DFT-r2SCAN predicts that Cs₂Sr₂PuO₆ in C2/m, monoclinic has a dNN(Pu–O) of 2.08 Å, a dNN(Sr–O) of 2.50 Å and a dNN(Cs–O) of 3.02 Å.

DFT-r2SCAN gives NiAuIn in Imma, orthorhombic a dNN(Ni–Au) of 2.63 Å and a dNN(Ni–In) of 2.63 Å.

DFT-r2SCAN gives Sr₂Mg₂Ag₁₅ in R3̄m, rhombohedral a dNN(Ag–Ag) of 2.79 Å, a dNN(Mg–Mg) of 2.93 Å and a dNN(Sr–Ag) of 3.41 Å.

DFT-r2SCAN gives Rh₃InC in Pm3̄m, cubic a dNN(Rh–C) of 2.04 Å and a dNN(Rh–In) of 2.89 Å.

r2SCAN+U gives MoO(PO₄) in P1̄, triclinic a dNN(P–O) of 1.52 Å and a dNN(Mo–O) of 1.69 Å.

DFT-r2SCAN predicts that YZr2Al2 in P4/mbm has a dNN(Al–Al) of 2.65 Å, a dNN(Zr–Al) of 2.89 Å and a dNN(Y–Al) of 3.19 Å.

DFT-r2SCAN predicts that NaNpTaO₆ in P3̄1c, trigonal has a dNN(Ta–O) of 1.99 Å, a dNN(Np–O) of 2.07 Å and a dNN(Na–O) of 2.49 Å.

DFT-r2SCAN gives Ru₂GaSb in Fm3̄m, cubic a dNN(Ru–Ga) of 2.70 Å and a dNN(Ru–Sb) of 2.70 Å.

r2SCAN+rVV10 gives Tl₂ThBr₄Cl₂ in C2/m, monoclinic a dNN(Th–Cl) of 2.65 Å, a dNN(Th–Br) of 2.84 Å and a dNN(Tl–Cl) of 3.24 Å.

r2SCAN+U predicts that UNp2F11 in Ibam has a dNN(Np–F) of 2.21 Å and a dNN(U–F) of 2.29 Å.

DFT-r2SCAN predicts that Cs₃AmF₈ in I4/mmm, tetragonal has a dNN(Am–F) of 2.19 Å and a dNN(Cs–F) of 3.00 Å.

DFT-r2SCAN gives La2NpS5 in Pnma a dNN(Np–S) of 2.71 Å and a dNN(La–S) of 2.96 Å.

DFT-r2SCAN predicts that Rb₃Th₂NpN₆ in C2/m, monoclinic has a dNN(Np–N) of 2.15 Å, a dNN(Th–N) of 2.45 Å and a dNN(Rb–N) of 3.04 Å.

DFT-r2SCAN predicts that Fe₂TaSi in Cmcm, orthorhombic has a dNN(Fe–Si) of 2.31 Å and a dNN(Ta–Si) of 2.63 Å.

DFT-r2SCAN gives Ca5P8 in C2/m a dNN(P–P) of 2.15 Å and a dNN(Ca–P) of 2.87 Å.

DFT-r2SCAN gives Sr₄Pt₃Zn in Pmm2, orthorhombic a dNN(Pt–Zn) of 2.54 Å, a dNN(Pt–Pt) of 2.81 Å and a dNN(Sr–Pt) of 3.08 Å.